First-principles data

bare (0001) face of ruthenium, RuO4 adsorbed on a full inhibitor layer of acetylacetone (enol) (bound by Hacac → C5H7O2* + ½ H2; 2.5 per nm²), less one molecule per cell,, 1.57 nm² cell by optB88-vdW//r²SCAN+rVV10 (remark: not checked against measurements) -> molecular ΔE_ads (negative for binding) -4.12 eV
amorphous Al2O3 with 7.2 OH per nm², MoCl5 adsorbed on a full inhibitor layer of benzenethiol (bound by PhSH + OH* → C6H5S* + H2O; 2.7 per nm²), less one molecule per cell,, 1.11 nm² cell by rev-vdW-DF2//r²SCAN+rVV10 (remark: not checked against measurements; one patch of a glass that a learned potential made; the slab has a lower form) -> molecular ΔE_ads (negative for binding) -1.55 eV
bare (110) face of molybdenum, MoO2Cl2 adsorbed on a full inhibitor layer of butyl(dimethylamino)dimethylsilane (bound by SiMe2(nBu)(NMe2) → SiC8H20N* + ½ H2; 2.0 per nm²), 1.54 nm² cell by rev-vdW-DF2//r²SCAN+rVV10 (remark: not checked against measurements; the adsorbed precursor is ionized, so this holds only at about one per cell) -> molecular ΔE_ads (negative for binding) -0.98 eV
clean TiN(100) surface, RuO4 adsorbed on a full inhibitor layer of CF3COOH (bound by CF3COOH → C2O2F3* + ½ H2; 5.6 per nm²), less one molecule per cell,, 1.78 nm² cell by r²SCAN+rVV10 (remark: not checked against measurements) -> molecular ΔE_ads (negative for binding) -4.30 eV
Cu2O(100) with 5.6 bridging OH per nm² (a model of copper's native oxide), carrying the product of Mo(CO)6 → Mo(CO)5* + CO, H2 adsorbed, 1.43 nm² cell by rev-vdW-DF2//r²SCAN+rVV10 (remark: not checked against measurements) -> molecular ΔE_ads (negative for binding) -0.08 eV
amorphous WO3 with 4.1 OH per nm² (a model of tungsten's native oxide), H2O adsorbed on a full inhibitor layer of (dimethylamino)trimethylsilane (bound by SiMe3(NMe2) + H* → SiC3H9* + C2H7N; 2.7 per nm²), 1.46 nm² cell by rev-vdW-DF2//r²SCAN+rVV10 (remark: r2SCAN+rVV10 missed its lab check on layers' densities and losses; one patch of a glass that a learned potential made) -> molecular ΔE_ads (negative for binding) -0.34 eV
bare (111) face of copper, tris(dimethylamino)silane adsorbed, 0.88 nm² cell by optB88-vdW//r²SCAN+rVV10 (remark: not checked against measurements) -> molecular ΔE_ads (negative for binding) -0.91 eV
wz-CoO(0001) with 5.7 bridging OH nm⁻², as a model of the native oxide on cobalt, tetrakis(ethylmethylamido)hafnium adsorbed, 1.40 nm² cell by HSE06-D3(BJ)//r²SCAN+rVV10 (remark: not checked against measurements; includes a rearrangement of the surface) -> molecular ΔE_ads (negative for binding) -2.29 eV